{"formula": "InBi", "sg": "P4/nmm", "measured": "Debye temperature 140 K (B10 tetragonal, calorimetric, low-temperature limit)", "xc": "PET-OMat-S (machine-learned potential)", "second-order elastic constant C44 [GPa]": 16.81, "Poisson's ratio (Voigt–Reuss–Hill average)": 0.369, "longitudinal wave velocity of the polycrystalline aggregate [km/s]": 2.512, "vt (polycrystal) [km/s]": 1.145, "Debye temperature from elastic wave velocities [K]": 121.8}
{"formula": "trigonal Sn2GeS3", "sg": "P-3m1", "xc": "PET-OMAD-S (machine-learned potential)", "second-order elastic constant C44 [GPa]": 51.53, "Poisson's ratio (Voigt–Reuss–Hill average)": 0.300, "longitudinal wave velocity of the polycrystalline aggregate [km/s]": 4.454, "vt (polycrystal) [km/s]": 2.379, "Debye temperature from elastic wave velocities [K]": 282.3}
{"formula": "Zn3SSeTe", "sg": "P3m1", "xc": "SevenNet-l3i5 (machine-learned potential)", "second-order elastic constant C44 [GPa]": 16.38, "Poisson's ratio (Voigt–Reuss–Hill average)": 0.344, "longitudinal wave velocity of the polycrystalline aggregate [km/s]": 3.951, "vt (polycrystal) [km/s]": 1.925, "Debye temperature from elastic wave velocities [K]": 221.8}
{"formula": "TiVMnCo", "sg": "P4mm", "xc": "PET-OMat-S (machine-learned potential)", "second-order elastic constant C44 [GPa]": 68.57, "Poisson's ratio (Voigt–Reuss–Hill average)": 0.315, "longitudinal wave velocity of the polycrystalline aggregate [km/s]": 6.401, "vt (polycrystal) [km/s]": 3.328, "Debye temperature from elastic wave velocities [K]": 477.9}
{"formula": "trigonal cadmium zinc sulfide CdZnS2", "sg": "P3m1", "xc": "PET-OMat-S (machine-learned potential)", "second-order elastic constant C44 [GPa]": 20.94}
{"formula": "Nb4As2O", "sg": "P-6m2", "xc": "MACE-MPA-0 (machine-learned potential)", "second-order elastic constant C44 [GPa]": 45.33}
{"formula": "rock-salt VC", "sg": "Fm-3m", "measured": "Poisson's ratio 0.22 (298 K)", "xc": "SCAN", "second-order elastic constant C44 [GPa]": 247.4, "Poisson's ratio (Voigt–Reuss–Hill average)": 0.203, "longitudinal wave velocity of the polycrystalline aggregate [km/s]": 10.67, "vt (polycrystal) [km/s]": 6.513, "Debye temperature from elastic wave velocities [K]": 1033}
{"formula": "Sc3InN4", "sg": "P4/mmm", "xc": "PET-OMat-S (machine-learned potential)", "second-order elastic constant C44 [GPa]": 130.8, "Poisson's ratio (Voigt–Reuss–Hill average)": 0.222, "longitudinal wave velocity of the polycrystalline aggregate [km/s]": 8.103, "vt (polycrystal) [km/s]": 4.847, "Debye temperature from elastic wave velocities [K]": 698.8}